Computed values

At the HISS level, B on Si's site next to a vacancy of O in α-quartz SiO2 (P3221) (net spin 0 μB at charge +1 and 1 μB at charge 0, in a metastable form at charge +1) (remark: the carrier changes its orbital on the way; such barriers missed their lab check, and real ones can be far lower) shows an electron capture barrier from Marcus theory (initial charge state +1) of 0.33 eV, a classical activation energy for hole capture at charge 0, from the CC diagram of 0.75 eV and a Marcus barrier height for hole trapping at the defect with charge 0 of 0.25 eV.
According to HISS, hydrogen at an interstitial site neighboring nitrogen at an interstitial site in monoclinic HfO2 (#14) (total magnetization (μB): 1 for q = -1, 0 for q = -2, metastable minimum for q = -2) (remark: one charge is never the lowest (negative U); the same atoms are lower as another defect; the host also self-traps holes; such barriers missed their lab check, and real ones can be far lower) has a Marcus barrier height for hole trapping at the defect with charge -2 of 0.39 eV.
At the DFT-r2SCAN level, Pd on Si's site next to interstitial H in diamond cubic Si (Fd-3m) (net spin 0 μB at charge +1 and 1 μB at charge 0) (remark: the carrier changes its orbital on the way; such barriers missed their lab check, and real ones can be far lower) shows an electron capture barrier from Marcus theory (initial charge state +1) of 0.41 eV, a classical activation energy for hole capture at charge 0, from the CC diagram of 0.17 eV and a Marcus barrier height for hole trapping at the defect with charge 0 of 0.07 eV.
According to HISS, calcium incorporated on the silicon sublattice in 4H-SiC (at the k site of Si, total magnetic moment 2 μ_B for q = 0 and 1 μ_B for q = -1) (remark: the spin is unsure; such barriers missed their lab check, and real ones can be far lower) has an electron capture barrier from Marcus theory (initial charge state 0) of 1.62 eV and a Marcus barrier height for hole trapping at the defect with charge -1 of 0.39 eV.